First-principles data

* BaInMgPt₂ (I4̄m2): PET-OMat-S (machine-learned potential) elastic stiffness constant C44 26.73 GPa, ν_VRH 0.355
* ordered In₀.₅Ga₀.₅Se₀.₅Te₀.₅ (P6₃mc): PET-MAD-S 1.6+D3(BJ) (machine-learned potential) elastic stiffness constant C44 9.10 GPa, ν_VRH 0.254
* RuPt4Pd3 (I4/mmm): MACE-MPA-0 (machine-learned potential) elastic stiffness constant C44 101.5 GPa, ν_VRH 0.343, longitudinal wave velocity of the polycrystalline aggregate 4.448 km s⁻¹, v_t (polycrystal) 2.174 km s⁻¹, elastic-constant Debye temperature T_D 293.3 K
* Mn₄MoV₅ (P4/mmm): PET-OMat-S (machine-learned potential) elastic stiffness constant C44 73.56 GPa, ν_VRH 0.307, longitudinal wave velocity of the polycrystalline aggregate 6.727 km s⁻¹, v_t (polycrystal) 3.550 km s⁻¹, elastic-constant Debye temperature T_D 510.2 K
* AlNb₂V₃ (P6₃/mmc): PET-MAD-S 1.6 (machine-learned potential) elastic stiffness constant C44 62.42 GPa, ν_VRH 0.341, longitudinal wave velocity of the polycrystalline aggregate 5.769 km s⁻¹, v_t (polycrystal) 2.834 km s⁻¹, elastic-constant Debye temperature T_D 380.3 K
* CoFeMn₂ (I4̄m2): SevenNet-0 (machine-learned potential) elastic stiffness constant C44 127.0 GPa, ν_VRH 0.338, longitudinal wave velocity of the polycrystalline aggregate 5.738 km s⁻¹, v_t (polycrystal) 2.840 km s⁻¹, elastic-constant Debye temperature T_D 431.2 K
* BGa₃InP₅ (R3m): GGA-PBEsol elastic stiffness constant C44 43.99 GPa, ν_VRH 0.265, empirically estimated Vickers hardness 7.324 GPa, longitudinal wave velocity of the polycrystalline aggregate 6.009 km s⁻¹, v_t (polycrystal) 3.398 km s⁻¹, elastic-constant Debye temperature T_D 419.0 K
* MgY2CrB (P4/mmm): MACE-MPA-0 (machine-learned potential) elastic stiffness constant C44 32.94 GPa, ν_VRH 0.279, longitudinal wave velocity of the polycrystalline aggregate 4.888 km s⁻¹, v_t (polycrystal) 2.708 km s⁻¹, elastic-constant Debye temperature T_D 323.1 K
* Ni₂PdSc₄Zn (R3̄m): PET-OMat-S (machine-learned potential) elastic stiffness constant C44 28.59 GPa, ν_VRH 0.348, longitudinal wave velocity of the polycrystalline aggregate 5.000 km s⁻¹, v_t (polycrystal) 2.411 km s⁻¹, elastic-constant Debye temperature T_D 312.9 K
* BeP₂Si (I4̄2d): PBEsol+D3(BJ)-ATM elastic stiffness constant C44 88.08 GPa, ν_VRH 0.216, longitudinal wave velocity of the polycrystalline aggregate 8.824 km s⁻¹, v_t (polycrystal) 5.309 km s⁻¹, elastic-constant Debye temperature T_D 692.3 K
* Ba₃Ir₂O₉Sr (P3̄m1): MACE-MPA-0 (machine-learned potential) elastic stiffness constant C44 47.49 GPa, maximum phonon frequency at Γ (simulation cell) 715.6 cm-1, ν_VRH 0.272, longitudinal wave velocity of the polycrystalline aggregate 4.454 km s⁻¹, v_t (polycrystal) 2.494 km s⁻¹, elastic-constant Debye temperature T_D 323.8 K
* Pd₂Si (P6̄2m): GGA-PBEsol elastic stiffness constant C44 109.6 GPa
* GaMnSn (I4/mmm): PET-OMat-S (machine-learned potential) elastic stiffness constant C44 46.78 GPa, ν_VRH 0.205, longitudinal wave velocity of the polycrystalline aggregate 3.904 km s⁻¹, v_t (polycrystal) 2.379 km s⁻¹, elastic-constant Debye temperature T_D 299.4 K
* Cu₄Ni₄Pd (I4/mmm): MACE-MPA-0 (machine-learned potential) elastic stiffness constant C44 103.7 GPa, ν_VRH 0.318, longitudinal wave velocity of the polycrystalline aggregate 5.183 km s⁻¹, v_t (polycrystal) 2.677 km s⁻¹, elastic-constant Debye temperature T_D 390.3 K
* Ge₄PdPt₂ (R3̄m): PET-MAD-S 1.6 (machine-learned potential) elastic stiffness constant C44 38.43 GPa, ν_VRH 0.375, longitudinal wave velocity of the polycrystalline aggregate 3.939 km s⁻¹, v_t (polycrystal) 1.762 km s⁻¹, elastic-constant Debye temperature T_D 227.6 K
* Sr2Ca2SbBiO (I4mm): SevenNet-l3i5+D3(BJ) (machine-learned potential) elastic stiffness constant C44 13.98 GPa, ν_VRH 0.308, longitudinal wave velocity of the polycrystalline aggregate 3.815 km s⁻¹, v_t (polycrystal) 2.008 km s⁻¹, elastic-constant Debye temperature T_D 221.0 K
* Au₄Pd (I4/m): EAM (force field) elastic stiffness constant C44 48.18 GPa, maximum phonon frequency at Γ (simulation cell) 135.7 cm-1, ν_VRH 0.413, longitudinal wave velocity of the polycrystalline aggregate 3.449 km s⁻¹, v_t (polycrystal) 1.328 km s⁻¹, elastic-constant Debye temperature T_D 176.1 K
* ilmenite-type MgO₃Sn (R3̄): SevenNet-0 (machine-learned potential) elastic stiffness constant C44 56.15 GPa, ν_VRH 0.299, longitudinal wave velocity of the polycrystalline aggregate 6.428 km s⁻¹, v_t (polycrystal) 3.442 km s⁻¹, elastic-constant Debye temperature T_D 503.5 K
* N₇NbTi₄Zr₂ (R3̄m): PET-OMAD-S (machine-learned potential) elastic stiffness constant C44 189.9 GPa, ν_VRH 0.264
* MnTe₄ (P4/mcc): r2SCAN meta-GGA (remark: not the ground state; doubtful: it relaxed to a cell whose proportions differ from the given one's by over 8%) elastic stiffness constant C44 -1.56 GPa, maximum phonon frequency at Γ (simulation cell) 157.4 cm-1, maximum local spin moment 4.386 μB
* AlCs₂H₅ (P4/mmm): DFT-LDA elastic stiffness constant C44 27.26 GPa, ν_VRH 0.192, longitudinal wave velocity of the polycrystalline aggregate 3.779 km s⁻¹, v_t (polycrystal) 2.333 km s⁻¹, elastic-constant Debye temperature T_D 293.8 K
* Co₂MgP₂ (Fmmm): MACE-MPA-0 (machine-learned potential) elastic stiffness constant C44 39.39 GPa, ν_VRH 0.332, longitudinal wave velocity of the polycrystalline aggregate 6.192 km s⁻¹, v_t (polycrystal) 3.108 km s⁻¹, elastic-constant Debye temperature T_D 445.1 K
* Ga₃V (I4/mmm): PET-OMat-S (machine-learned potential) elastic stiffness constant C44 60.72 GPa, ν_VRH 0.255, longitudinal wave velocity of the polycrystalline aggregate 5.259 km s⁻¹, v_t (polycrystal) 3.014 km s⁻¹, elastic-constant Debye temperature T_D 405.2 K
* CuGe₂La₂Pd (P6̄m2): PET-OMat-S (machine-learned potential) elastic stiffness constant C44 27.00 GPa, ν_VRH 0.347, longitudinal wave velocity of the polycrystalline aggregate 3.901 km s⁻¹, v_t (polycrystal) 1.888 km s⁻¹, elastic-constant Debye temperature T_D 222.9 K
* ordered Ga₀.₇₅Al₀.₂₅P₀.₇₅Sb₀.₂₅ (R3m): GGA-PBEsol elastic stiffness constant C44 37.02 GPa, ν_VRH 0.269, empirically estimated Vickers hardness 5.930 GPa, longitudinal wave velocity of the polycrystalline aggregate 5.426 km s⁻¹, v_t (polycrystal) 3.049 km s⁻¹, elastic-constant Debye temperature T_D 359.6 K
* Al₃Ga₂RuSc₃ (P6̄2m): PET-MAD-S 1.6 (machine-learned potential) elastic stiffness constant C44 77.12 GPa, ν_VRH 0.219, longitudinal wave velocity of the polycrystalline aggregate 6.065 km s⁻¹, v_t (polycrystal) 3.638 km s⁻¹, elastic-constant Debye temperature T_D 461.9 K
* Cu₂MoNi (P4mm): PET-OMat-S (machine-learned potential) elastic stiffness constant C44 110.9 GPa, ν_VRH 0.323, longitudinal wave velocity of the polycrystalline aggregate 5.392 km s⁻¹, v_t (polycrystal) 2.759 km s⁻¹, elastic-constant Debye temperature T_D 396.1 K
* AgCo₂Cu (R3̄m): EAM (force field) elastic stiffness constant C44 40.12 GPa, ν_VRH 0.358, longitudinal wave velocity of the polycrystalline aggregate 4.652 km s⁻¹, v_t (polycrystal) 2.189 km s⁻¹, elastic-constant Debye temperature T_D 311.6 K
* AuRhZr (I4mm): PET-OMAD-S (machine-learned potential) elastic stiffness constant C44 61.68 GPa, ν_VRH 0.399
* ordered AgZnIn₀.₇₅Ga₀.₂₅ (P3m1): PET-MAD-S 1.6 (machine-learned potential) elastic stiffness constant C44 19.18 GPa, maximum phonon frequency at Γ (simulation cell) 178.5 cm-1, ΔH_mix relative to AgZnGa (P3m1) and AgZnIn (P3m1) 4.285 meV/atom, ν_VRH 0.432, longitudinal wave velocity of the polycrystalline aggregate 3.048 km s⁻¹, v_t (polycrystal) 1.051 km s⁻¹
* CsRbH2Cl4 (I422): GGA-PBEsol elastic stiffness constant C44 5.37 GPa, ν_VRH 0.310, longitudinal wave velocity of the polycrystalline aggregate 2.798 km s⁻¹, v_t (polycrystal) 1.469 km s⁻¹, elastic-constant Debye temperature T_D 161.9 K
* Co₃Ge₂Ru₅Si₆ (P4mm): r2SCAN meta-GGA (remark: doubtful) elastic stiffness constant C44 69.35 GPa, ν_VRH 0.336